GaIn3P2As2 (space group C2, no. 5) was studied in DFT-HSE06 (remark: doubtful: the cell may not be fully relaxed), where its calculated bandgap energy equals 0.8 eV.
Within PBEsol+D3(BJ), Ga2B2As3Sb (space group P3m1, no. 156) ((10-10) in-plane biaxial strain of -2%) is found to have a calculated bandgap energy of 0.0 eV.
MoNbSe4 (space group P-3m1, no. 164) (under uniaxial strain of -3% in the [11-20] direction, other dimensions fixed) was studied in r2SCAN+D3(BJ), where its calculated bandgap energy equals 0.0 eV.
Within DFT-HSE06, hafnium dioxide (space group Pmn2_1, no. 31) (shear strain of +1.12% between the [100] and [010] directions) (remark: doubtful: the k-points may have missed a band edge, or a crossing of bands) is found to have a calculated bandgap energy of 5.5 eV. Experimentally, unstrained HfO2 (phase not stated) has a band gap of 5.65 eV (300 K).
MoZrTi2S8 (space group P2/m, no. 10) (-0.75% strain applied along the [100] axis) was studied in r2SCAN+rVV10, where its calculated bandgap energy equals 0.0 eV.
Within optPBE-vdW, Mo2W (space group P-1, no. 2) is found to have a calculated bandgap energy of 0.0 eV.
SnCdS (space group P3m1, no. 156) was studied in DFT-HSE06, where its calculated bandgap energy equals 0.0 eV.
BiTaLi6O8 (space group Fmm2, no. 42) (-2% strain applied along the [010] axis) was studied in DFT-HSE06, where its calculated bandgap energy equals 3.9 eV.
Zr2B3 (space group Cmcm, no. 63) (under uniaxial strain of +2% in the [001] direction, other dimensions fixed) was studied in DFT-HSE06, where its calculated bandgap energy equals 0.0 eV.
Within HSE12s, AlCuNb (space group Imma, no. 74) is found to have a calculated bandgap energy of 0.0 eV.
Ga3In3PSb5 (space group Pmm2, no. 25) ((001) in-plane biaxial strain of -1.2%) was studied in DFT-HSE06, where its calculated bandgap energy equals 0.0 eV.
Within evGW@r2SCAN, ethanedinitrile (space group Pbca, no. 61) ((001) in-plane biaxial strain of -2%) is found to have a calculated bandgap energy of 9.9 eV.